Ba₆N₆ORu₂ (R3̄, rhombohedral) | SevenNet-0 (machine-learned potential) | ΔHf -0.79 eV atom⁻¹
Ag₄As₃SbSr₂ (P4̄m2, tetragonal) | DFT-r2SCAN | density of states within about 0.4 eV of the Fermi energy 0.233 states/eV per atom
HfMo₂N₄Ti (0 1 0) (C2/m, monoclinic), 7.2 Å thick film | DFT (LDA) | density of states within about 0.2 eV of the Fermi energy 0.560 states/eV per atom
HfTa₃V₈ (P3m1, trigonal), neutral antisite vanadium on the tantalum sublattice (next to 1 Hf, 3 Ta and 12 V), calculated in a cell of 36 atoms | HSE12s | density of states within about 0.4 eV of the Fermi energy 1.088 states/eV per atom
BiPd₂Sr (1 0 0) (Pna2₁, orthorhombic), 11.6 Å thick film | DFT-r2SCAN | surface energy 0.67 J/m²
tetragonal scheelite BiO₄V, silver-on-vanadium substitution, 1/4 substitution | DFT-r2SCAN | total spin moment ms of the cell 0.023 Bohr magnetons | largest on-site spin moment 0.006 Bohr magnetons
HfMnO₄ (0 1 0) (P2/c, monoclinic), 15.4 Å thick film | HISS (remark: not the ground state) | net spin moment 0.50 μB/atom
KO₆RuTe (P312, trigonal), neutral missing oxygen atom, calculated in a cell of 27 atoms | DFT-r2SCAN (remark: not the ground state) | calculated largest Eg near the Fermi energy 0.773 eV | calculated E_LUMO − E_HOMO 0.773 eV